amorphous HfO2 with 6.7 OH per nm², reaction CoCp2 → Co(C5H5)* + C5H5* (CoCp2 = bis(cyclopentadienyl)cobalt), 1.19 nm² cell | r2SCAN+rVV10 (remark: this method missed its lab check on barriers; a lower path may exist; a spin crossing wasn't calculated; a structure isn't fully relaxed; its electronic state is in doubt; one patch of a glass that a learned potential made; the path was followed in a higher electronic state; the saddle covers only part of the step) | activation barrier (from the adsorbed state) 1.68 eV | transition-state energy (relative to the separated reactants) 0.63 eV
OH-terminated amorphous SiO2 (4.1 OH nm⁻²), reaction O-[C3H9Si]* + LaCp3 → O-La(C5H5)2* + [C3H9Si]C5H5 (LaCp3 = tris(cyclopentadienyl)lanthanum) at a full inhibitor layer of (dimethylamino)trimethylsilane (bound by SiMe3(NMe2) + H* → SiC3H9* + C2H7N; 2.8 per nm²), less one molecule per cell,, in-plane cell area 1.45 nm² | r2SCAN+rVV10 (remark: one patch of a glass that a learned potential made; the slab has a lower form) | Bader charge of the reacting O atom at the transition state -1.61 e | Bader charge of the reacting Si atom at the transition state 2.78 e | Bader charge of the reacting La atom at the transition state 1.90 e | Bader charge of the reacting C atom at the transition state -0.30 e
clean (111) surface of copper, reaction [C2H5O]* + HfCl4 → Cl* + [C2H5O]HfCl3 at a full inhibitor layer of ethanol (bound by EtOH → C2H5O* + ½ H2; 4.7 per nm²), 1.48 nm² surface unit cell, gas-phase pressure of 10 Pa | transition-state theory on r2SCAN+rVV10 (remark: not checked against measurements; a lower path may exist; from a constrained structure, not a true saddle; the top may be a constrained point on the way into the layer; with estimated vibrations) | log10 of the prefactor of the reaction from the adsorbed state in s⁻¹ (250 °C) 12.7 | log10 of the rate constant of the reaction from the adsorbed state in s⁻¹ (250 °C) 9.8
clean TiN(100) surface, reaction [C3H7O]* + MoO2Cl2 → Cl* + [C3H7O]MoO2Cl at a full inhibitor layer of isopropanol (bound by iPrOH → C3H7O* + ½ H2; 5.0 per nm²), in-plane cell area 1.78 nm² | optB88-vdW//r2SCAN+rVV10 (remark: not checked against measurements; in the adsorbed product the ligand only bridges to the surface) | reaction energy (from the separated reactants to the adsorbed products) 0.20 eV
β-Si3N4(0001) terminated with 6.0 Cl/nm² and 6.0 NH/nm², reaction MoF6 → MoF5(Cl)* + F* (in which the surface's Si-Cl bond parts, with what it took from the surface in brackets), in-plane cell area 1.50 nm² | optB88-vdW//r2SCAN+rVV10 (remark: not checked against measurements; a product has no bond to the surface, and might desorb) | reaction energy (from the separated reactants to the adsorbed products) -0.78 eV
clean (0001) surface of ruthenium, methanesulfonic acid adsorbed, in-plane cell area 1.01 nm² | transition-state theory on optB88-vdW//r2SCAN+rVV10 (remark: not checked against measurements; a lower, reacted state exists) | Arrhenius activation energy of molecular desorption (250 °C) 0.86 eV | log10 of the rate constant of molecular desorption in s⁻¹ (150 °C) 6.9 | log10 of the rate constant of molecular desorption in s⁻¹ (250 °C) 8.9 | log10 of the rate constant of molecular desorption in s⁻¹ (350 °C) 10.2 | log10 of the rate constant of molecular desorption in s⁻¹ (450 °C) 11.1
clean (110) surface of tungsten, HfCl4 adsorbed on a full inhibitor layer of butylsilane (bound by SiH3(nBu) → SiC4H11* + ½ H2; 4.7 per nm²), less one molecule per cell,, in-plane cell area 1.48 nm² | r2SCAN+rVV10 (remark: not checked against measurements; the reference layer relaxed to a lower form) | molecular adsorption energy (negative if bound) -0.65 eV
Si(110) slab with one H adsorbed on each Si atom of the top layer, reaction Si-H* + Hf(MeCp)2Me(OMe) → Si-Hf(MeCp)2Me* + MeOH (Hf(MeCp)2Me(OMe) = methoxo(methyl)bis(methylcyclopentadienyl)hafnium), in-plane cell area 1.25 nm² | ωB97M-V//r2SCAN+rVV10 (remark: not checked against measurements) | reaction energy (from the separated reactants to the adsorbed products) 1.18 eV | reaction energy (from the separated reactants to the separated products) 1.59 eV | reaction energy (from the separated reactants to the separated products, with the surface annealed) 1.16 eV | desorption energy of the gaseous product 0.42 eV